{"formula": "amorphous In-Ga oxide (In:Ga = 2:1)", "case": "O atom (bonded to 3 In and 1 Ga; 3.47 Å from the defect) at an O vacancy (charge +2; the missing O was bonded to 2 In and 1 Ga; nearest metals Ga at 2.0 Å, In at 2.3 Å, In at 2.6 Å, Ga at 2.9 Å and Ga at 3.7 Å)", "xc": "r2SCAN meta-GGA", "remark": "such values missed their lab check; a learned potential made the glass", "¹⁷O C_Q [MHz]": -2.36, "η (EFG)": 0.43}
{"formula": "amorphous In-Zn-O with In:Zn = 1:2", "case": "O atom (bonded to 4 Zn at 1.93 to 2.02 Å), defect-free, melt-quenched sample 3", "xc": "LAK on r2SCAN geometries", "remark": "such values missed their lab check; a learned potential made the glass", "¹⁷O C_Q [MHz]": 1.85}
{"formula": "In2O3 (amorphous)", "case": "O atom (bonded to 4 In; 2.69 Å from the defect) at an O vacancy holding one H (charge +1; as H on metal; the missing O was bonded to 4 In; nearest metals In at 2.0 Å, In at 2.1 Å, In at 2.2 Å, In at 2.9 Å and In at 3.5 Å)", "xc": "LAK on r2SCAN geometries", "remark": "such values missed their lab check; a learned potential made the glass", "¹⁷O C_Q [MHz]": 2.89}
{"formula": "amorphous In-Zn oxide (In:Zn = 5:1)", "case": "O atom (bonded to 3 In; 3.22 Å from the defect) at an O vacancy holding two H (charge +2; as one H on metal and a hydroxyl; the missing O was bonded to 2 In and 1 Zn; nearest metals Zn at 1.8 Å, In at 2.2 Å, In at 2.5 Å, In at 3.4 Å and In at 3.4 Å)", "xc": "HSE06 on r2SCAN geometries", "remark": "such values missed their lab check; a learned potential made the glass", "¹⁷O C_Q [MHz]": 5.72}
{"formula": "amorphous InGaZnO_x (In/Ga/Zn molar ratio 1/1/2)", "case": "O atom (bonded to 1 In, 1 Ga and 2 Zn; 2.98 Å from the defect) at an O vacancy holding one H (charge -1; as H on metal; the missing O was bonded to 2 In and 2 Zn; nearest metals Zn at 1.9 Å, In at 2.1 Å, Zn at 2.7 Å, In at 3.0 Å and Ga at 3.2 Å)", "xc": "LAK on r2SCAN geometries", "remark": "such values missed their lab check; a learned potential made the glass; metals trap two of the electrons, and in HSE06 such forms are almost never as stable as charge +1", "¹⁷O C_Q [MHz]": -2.07}
{"formula": "amorphous In-Zn-O with In:Zn = 1:3", "case": "O atom (bonded to 1 In and 3 Zn; 2.79 Å from the defect) at an O vacancy holding one H (charge -1; as H on metal; the missing O was bonded to 2 In and 1 Zn; nearest metals Zn at 1.9 Å, In at 2.1 Å, In at 2.2 Å, Zn at 2.6 Å and Zn at 2.9 Å)", "xc": "r2SCAN meta-GGA", "remark": "such values missed their lab check; a learned potential made the glass; it may ionize in a larger cell; metals trap two of the electrons, and in HSE06 such forms are almost never as stable as charge +1", "¹⁷O C_Q [MHz]": 2.97, "η (EFG)": 0.55}
{"formula": "amorphous InGaZnO_x (In/Ga/Zn molar ratio 3/2/1)", "case": "O atom (bonded to 2 In and 2 Ga; 3.65 Å from the defect) at an O vacancy (charge +2; the missing O was bonded to 1 In and 2 Ga; nearest metals In at 2.2 Å, Ga at 2.4 Å, Ga at 3.2 Å, In at 3.7 Å and Ga at 3.8 Å)", "xc": "HSE06 on r2SCAN geometries", "remark": "such values missed their lab check; a learned potential made the glass", "¹⁷O C_Q [MHz]": 2.96}
{"formula": "amorphous In-Ga-Zn oxide (In:Ga:Zn = 1:4:1)", "case": "O atom (neighbours Ga at 1.84 Å (which has 4 O), Zn at 1.99 Å (4 O), In at 2.11 Å (6 O); 2.58 Å from the defect) at an O vacancy (charge 0; the missing O was bonded to 2 Ga and 1 Zn; nearest metals Ga at 1.5 Å, Ga at 1.6 Å, Zn at 2.2 Å, Zn at 3.6 Å and Zn at 3.6 Å)", "xc": "r2SCAN meta-GGA", "remark": "such values missed their lab check; a learned potential made the glass", "¹⁷O C_Q [MHz]": 4.87, "η (EFG)": 0.88}
{"formula": "amorphous In-Ga-O with In:Ga = 1:5", "case": "O atom (bonded to 3 Ga; 3.66 Å from the defect) at interstitial H (charge -1; as a hydroxyl; nearest metals Ga at 2.6 Å, Ga at 2.6 Å, Ga at 2.7 Å, Ga at 2.8 Å and Ga at 3.0 Å)", "xc": "LAK on r2SCAN geometries", "remark": "such values missed their lab check; a learned potential made the glass; metals trap two of the electrons, and in HSE06 such forms are almost never as stable as charge +1; includes a lasting rearrangement of the glass", "¹⁷O C_Q [MHz]": 5.61}
{"formula": "amorphous Ga-Zn-O with Ga:Zn = 2:1", "case": "O atom (bonded to 3 Ga at 1.89 to 2.00 Å), defect-free, melt-quenched sample 7", "xc": "LAK on r2SCAN geometries", "remark": "such values missed their lab check; a learned potential made the glass", "¹⁷O C_Q [MHz]": 5.39}
{"formula": "amorphous In-Ga-Zn oxide (In:Ga:Zn = 2:3:1)", "case": "O atom (bonded to 1 In and 2 Ga; 3.95 Å from the defect) at an O vacancy (charge 0; the missing O was bonded to 2 In and 2 Ga; nearest metals Ga at 1.6 Å, In at 2.0 Å, In at 2.2 Å, Ga at 2.2 Å and Zn at 3.5 Å)", "xc": "r2SCAN meta-GGA", "remark": "such values missed their lab check; a learned potential made the glass", "¹⁷O C_Q [MHz]": 5.80, "η (EFG)": 0.42}
{"formula": "amorphous InGaZnO_x (In/Ga/Zn molar ratio 4/1/1)", "case": "O atom (bonded to 3 In and 1 Ga at 1.87 to 2.54 Å), defect-free, melt-quenched sample 7", "xc": "r2SCAN with semicore states", "remark": "such values missed their lab check; a learned potential made the glass", "¹⁷O C_Q [MHz]": -2.69}
{"formula": "InGaZnO4 (amorphous)", "case": "O atom (bonded to 1 In and 3 Zn; 3.02 Å from the defect) at interstitial H (charge +1; as a hydroxyl; nearest metals Zn at 2.6 Å, In at 2.6 Å, Ga at 2.6 Å, In at 2.7 Å and Zn at 2.8 Å)", "xc": "HSE06 on r2SCAN geometries", "remark": "such values missed their lab check; a learned potential made the glass; includes a lasting rearrangement of the glass", "¹⁷O C_Q [MHz]": -2.62}
{"formula": "amorphous InGaZnO_x (In/Ga/Zn molar ratio 5/1/3)", "case": "O atom (bonded to 2 In and 2 Zn; 3.30 Å from the defect) at interstitial H (charge -1; as a hydroxyl; nearest metals Zn at 2.3 Å, In at 2.6 Å, Ga at 2.8 Å, In at 2.9 Å and Zn at 3.0 Å)", "xc": "LAK on r2SCAN geometries", "remark": "such values missed their lab check; a learned potential made the glass; it may ionize in a larger cell; metals trap two of the electrons, and in HSE06 such forms are almost never as stable as charge +1", "¹⁷O C_Q [MHz]": -2.02}
{"formula": "amorphous In-Ga-O with In:Ga = 1:2", "case": "O atom (bonded to 1 In and 2 Ga; 3.60 Å from the defect) at interstitial H (charge -1; as H on metal; nearest metals Ga at 1.6 Å, Ga at 1.8 Å, Ga at 2.9 Å, Ga at 3.1 Å and In at 3.2 Å)", "xc": "HSE06 on r2SCAN geometries", "remark": "such values missed their lab check; a learned potential made the glass; usually not the lowest form at this charge; includes a lasting rearrangement of the glass", "¹⁷O C_Q [MHz]": 5.52}
{"formula": "amorphous Ga-Zn-O with Ga:Zn = 1:2", "case": "O atom (bonded to 1 Ga and 3 Zn; 3.34 Å from the defect) at an O vacancy (charge 0; the missing O was bonded to 1 Ga and 3 Zn; nearest metals Ga at 1.4 Å, Zn at 2.0 Å, Zn at 2.4 Å, Zn at 2.5 Å and Ga at 3.4 Å)", "xc": "LAK on r2SCAN geometries", "remark": "such values missed their lab check; a learned potential made the glass; includes a lasting rearrangement of the glass", "¹⁷O C_Q [MHz]": 2.63}
{"formula": "amorphous Ga-Zn-O with Ga:Zn = 1:5", "case": "O atom (bonded to 4 Zn; 3.36 Å from the defect) at an O vacancy holding two H (charge 0; as two H on metals; the missing O was bonded to 1 Ga and 3 Zn; nearest metals Ga at 1.8 Å, Zn at 2.0 Å, Zn at 2.7 Å, Zn at 2.8 Å and Zn at 3.1 Å)", "xc": "LAK on r2SCAN geometries", "remark": "such values missed their lab check; a learned potential made the glass; the sign means little, as η is near 1", "¹⁷O C_Q [MHz]": 1.61}
{"formula": "amorphous In-Zn oxide (In:Zn = 2:1)", "case": "O atom (bonded to 4 In; 2.42 Å from the defect) at interstitial H (charge -1; as H on metal; nearest metals In at 1.8 Å, In at 2.1 Å, In at 2.4 Å, Zn at 3.0 Å and Zn at 3.1 Å)", "xc": "LAK on r2SCAN geometries", "remark": "such values missed their lab check; a learned potential made the glass; usually not the lowest form at this charge", "¹⁷O C_Q [MHz]": 2.45}
{"formula": "amorphous Ga-Zn-O with Ga:Zn = 5:1", "case": "O atom (bonded to 3 Ga at 1.84 to 2.01 Å) (the lower in coupling of 2 such), defect-free, melt-quenched sample 8", "xc": "LAK on r2SCAN geometries", "remark": "such values missed their lab check; a learned potential made the glass", "¹⁷O C_Q [MHz]": 3.42}
{"formula": "amorphous InGaZnO_x (In/Ga/Zn molar ratio 10/1/1)", "case": "O atom (bonded to 3 In; 3.07 Å from the defect) at interstitial H (charge -1; as H on metal; nearest metals Zn at 1.9 Å, Ga at 2.0 Å, In at 2.1 Å, In at 3.1 Å and In at 3.1 Å)", "xc": "HSE06 on r2SCAN geometries", "remark": "such values missed their lab check; a learned potential made the glass; usually not the lowest form at this charge", "¹⁷O C_Q [MHz]": 6.27}
{"formula": "amorphous In-Zn-O with In:Zn = 1:5", "case": "O atom (bonded to 4 Zn at 1.91 to 2.22 Å), defect-free, melt-quenched sample 3", "xc": "r2SCAN with semicore states", "remark": "such values missed their lab check; a learned potential made the glass", "¹⁷O C_Q [MHz]": 2.23}
{"formula": "amorphous InGaZnO_x (In/Ga/Zn molar ratio 2/1/2)", "case": "O atom (bonded to 1 In, 1 Ga and 2 Zn; 3.61 Å from the defect) at an O vacancy (charge 0; the missing O was bonded to 2 In and 1 Ga; nearest metals In at 1.5 Å, In at 2.0 Å, Ga at 2.1 Å, Ga at 3.2 Å and Zn at 3.4 Å)", "xc": "r2SCAN meta-GGA", "remark": "such values missed their lab check; a learned potential made the glass; the sign means little, as η is near 1", "¹⁷O C_Q [MHz]": -2.05, "η (EFG)": 0.94}
{"formula": "amorphous InGaZnO_x (In/Ga/Zn molar ratio 4/2/3)", "case": "O atom (bonded to 1 In, 1 Ga and 1 Zn; 2.74 Å from the defect) at an O vacancy (charge 0; the missing O was bonded to 2 In and 2 Zn; nearest metals Zn at 1.8 Å, In at 1.9 Å, Zn at 2.1 Å, In at 2.4 Å and Ga at 3.4 Å)", "xc": "LAK on r2SCAN geometries", "remark": "such values missed their lab check; a learned potential made the glass", "¹⁷O C_Q [MHz]": 4.00}
{"formula": "amorphous InGaZnO_x (In/Ga/Zn molar ratio 1/1/4)", "case": "O atom (bonded to 2 Ga and 1 Zn; 3.97 Å from the defect) at an O vacancy (charge 0; the missing O was bonded to 3 Zn; nearest metals Zn at 1.6 Å, Zn at 1.7 Å, Zn at 2.1 Å, Zn at 3.0 Å and Zn at 3.0 Å)", "xc": "HSE06 on r2SCAN geometries", "remark": "such values missed their lab check; a learned potential made the glass", "¹⁷O C_Q [MHz]": 4.54}